Computed values

Q: What does HSE06+SOC give for electrons in the conduction band of Au4 P10 Sn1 (space group #160)?
A: The thermoelectric power at 600 K and a carrier density of 1e+18 cm⁻³ is -4 uV/K, the thermoelectric power at 600 K and a carrier density of 1e+19 cm⁻³ is -10 uV/K and the thermoelectric power at 600 K and a carrier density of 1e+20 cm⁻³ is -50 uV/K.

Task: estimate the r2SCAN result for Cu1 Mg2 O8 V2 (space group #14) (at T = 600 K).
Answer: κ_lat (a axis) 3.2 W m⁻¹ K⁻¹, lattice thermal conductivity κl in the b direction 3.4 W m⁻¹ K⁻¹ and lattice thermal conductivity κl in the c direction 3.1 W m⁻¹ K⁻¹

Task: estimate the HSE06+SOC result for free holes in C1 F1 O3 Rb1 Sr1 (space group #187).
Answer: highest power factor normalised by the relaxation time at room temperature 11 ×10¹⁰ W/(m K² s), highest power factor normalised by the relaxation time at 600 K 20 ×10¹⁰ W/(m K² s) and highest power factor normalised by the relaxation time at 900 K 25 ×10¹⁰ W/(m K² s)

Task: estimate the HSE06+SOC result for electrons in the conduction band of Ga1 O4 Ta1 (space group #12).
Answer: thermoelectric power at 600 K and a carrier density of 1e+18 cm⁻³ -732 uV/K, thermoelectric power at 600 K and a carrier density of 1e+19 cm⁻³ -534 uV/K, thermoelectric power at 600 K and a carrier density of 1e+20 cm⁻³ -336 uV/K and thermoelectric power at 600 K and a carrier density of 1e+21 cm⁻³ -148 uV/K